[r²SCAN] InGaZnO4 quenched into the amorphous state at 270 K ps⁻¹, In atom (bonded to 6 O at 2.15 to 2.35 Å), pristine structure from quench run 5 (remark: such values missed their lab check, which had only other elements; a learned potential made the glass): C_Q(¹¹⁵In) = -158 MHz, EFG asymmetry parameter η = 0.51